First-principles data

Task: estimate the r2SCAN meta-GGA result for cubic ScPtAs (F-43m).
Answer: number of 3d electrons per scandium atom in filled states 1.8, Sc 3d-band center vs. EF (occupied states) -2.93 eV, number of 5d electrons per platinum atom in filled states 8.9, Pt 5d-band center vs. EF (occupied states) -4.22 eV, number of 4s electrons per arsenic atom in filled states 1.7 and As 4s-band center vs. EF (occupied states) -11.90 eV

Task: estimate the r2SCAN meta-GGA result for monoclinic KLiCdO2 (C2/m).
Answer: number of 3p electrons per potassium atom in filled states 6.0, occupied K 3p band center relative to the valence band maximum -12.85 eV, number of 4d electrons per cadmium atom in filled states 10, occupied Cd 4d band center relative to the valence band maximum -6.87 eV, number of 2p electrons per oxygen atom in filled states 5.3 and occupied O 2p band center relative to the valence band maximum -1.37 eV

Q: What does r2SCAN+U give for monoclinic BaAgCuF6 (C2)?
A: The number of 2p electrons per fluorine atom in filled states is 5.7 and the occupied F 2p band center relative to the valence band maximum is -2.74 eV.

Q: What does r2SCAN meta-GGA give for Mn2RuIr9 (P4/mmm)?
A: The number of 3d electrons per manganese atom in filled states is 5.6, the Mn 3d-band center vs. EF (occupied states) is -2.90 eV, the number of 4d electrons per ruthenium atom in filled states is 7.2, the Ru 4d-band center vs. EF (occupied states) is -3.52 eV, the number of 5d electrons per iridium atom in filled states is 7.9 and the Ir 5d-band center vs. EF (occupied states) is -3.67 eV.

Q: What does r2SCAN meta-GGA give for orthorhombic Sc3CoSb2 (Pnma)?
A: The number of 3d electrons per scandium atom in filled states is 1.9, the Sc 3d-band center vs. EF (occupied states) is -1.97 eV, the number of 3d electrons per cobalt atom in filled states is 8.0, the Co 3d-band center vs. EF (occupied states) is -1.72 eV, the number of 5s electrons per antimony atom in filled states is 1.5 and the Sb 5s-band center vs. EF (occupied states) is -10.25 eV.

Q: What does r2SCAN+U give for monoclinic Li3MnSbO6 (C2)?
A: The number of 3d electrons per manganese atom in filled states is 4.8, the occupied Mn 3d band center relative to the valence band maximum is -3.41 eV, the number of 5s electrons per antimony atom in filled states is 0.7, the occupied Sb 5s band center relative to the valence band maximum is -7.44 eV, the number of 5p electrons per antimony atom in filled states is 1.0 and the occupied Sb 5p band center relative to the valence band maximum is -4.31 eV.

Task: estimate the r2SCAN meta-GGA result for tetragonal SrY2Mg (P4mm).
Answer: number of 4d electrons per yttrium atom in filled states 2.2 and Y 4d-band center vs. EF (occupied states) -0.95 eV

Q: What does r2SCAN meta-GGA give for orthorhombic HfAuZn2 (Cmcm)?
A: The number of 5d electrons per hafnium atom in filled states is 3.5, the Hf 5d-band center vs. EF (occupied states) is -2.31 eV, the number of 5d electrons per gold atom in filled states is 9.6, the Au 5d-band center vs. EF (occupied states) is -5.34 eV, the number of 3d electrons per zinc atom in filled states is 10 and the Zn 3d-band center vs. EF (occupied states) is -7.52 eV.

Q: What does r2SCAN meta-GGA give for Hf3Ni2Rh (Cmmm)?
A: The number of 5d electrons per hafnium atom in filled states is 3.0, the Hf 5d-band center vs. EF (occupied states) is -2.87 eV, the number of 3d electrons per nickel atom in filled states is 8.8, the Ni 3d-band center vs. EF (occupied states) is -2.36 eV, the number of 4d electrons per rhodium atom in filled states is 8.2 and the Rh 4d-band center vs. EF (occupied states) is -3.49 eV.

Q: What does r2SCAN+rVV10 give for triclinic C14H6Ag2N2O10U (P-1)?
A: The number of 4d electrons per silver atom in filled states is 9.9, the occupied Ag 4d band center relative to the valence band maximum is -1.20 eV, the number of 6d electrons per uranium atom in filled states is 1.8, the occupied U 6d band center relative to the valence band maximum is -4.07 eV, the number of 5f electrons per uranium atom in filled states is 2.6 and the occupied U 5f band center relative to the valence band maximum is -2.43 eV.

Task: estimate the r2SCAN+U+rVV10 result for triclinic C10H22MnN4O16P4 (P-1).
Answer: number of 2p electrons per nitrogen atom in filled states 3.2, occupied N 2p band center relative to the valence band maximum -6.93 eV, number of 1s electrons per hydrogen atom in filled states 0.5, occupied H 1s band center relative to the valence band maximum -7.83 eV, number of 3d electrons per manganese atom in filled states 5.2 and occupied Mn 3d band center relative to the valence band maximum -1.90 eV

Q: What does r2SCAN meta-GGA give for tetragonal Fe4CuZn5 (P4/mmm)?
A: The number of 3d electrons per iron atom in filled states is 6.9, the Fe 3d-band center vs. EF (occupied states) is -2.65 eV, the number of 3d electrons per copper atom in filled states is 9.8, the Cu 3d-band center vs. EF (occupied states) is -3.36 eV, the number of 3d electrons per zinc atom in filled states is 10 and the Zn 3d-band center vs. EF (occupied states) is -7.66 eV.